Crystal, Symmetry, Case, Theory, Remark, Total magnetic moment per atom [Bohr magnetons per atom]
gadolinium silicide (GdSi), -, "(010) film, around 8 angstroms thick, outermost gadolinium swapped out for titanium", HISS, -, 2.2
Al8Ni4Co2RuIr, Fmm2, -, r2SCAN, doubtful, 0.2